According to DFT (PBE), RhP2 in Pa-3 has a cell volume per atom of 15.4 Å³/atom.
At the r2SCAN+rVV10 level, CrRb$_{2}$Cl$_{4}$F$_{2}$ in I4/mmm shows a ρ$_{calc}$ of 3.09 g cm⁻³, an energy above the convex hull of competing phases of 46 meV per atom and a cohesion energy of 3.57 eV per atom.
At the DFT (r2SCAN) level, Lu2Rh15In2 in R-3m shows a heat of formation of -0.22 eV per atom.
According to DFT (r2SCAN), NiYF$_{7}$ in P2$_{1}$ has a net spin moment of 0.00 μB/atom.
At the DFT (r2SCAN) level, ReCrGdB$_{6}$ in Imm2 shows a cell volume per atom of 9.6 Å³/atom.
According to DFT (r2SCAN), Ba13Ni2Zn4 in Immm has a ρ$_{calc}$ of 4.06 g cm⁻³, a cohesion energy of 2.22 eV per atom and a density of states at the Fermi energy of 0.68 per eV per atom.
According to DFT (r2SCAN), Al$_{4}$CoSc$_{2}$Ge$_{2}$ in I4/mmm has a bulk elastic modulus of 106 GPa.
At the r2SCAN+D3 level, OsC$_{3}$O$_{3}$I$_{3}$ in P-1 shows a heat of formation of -0.57 eV per atom.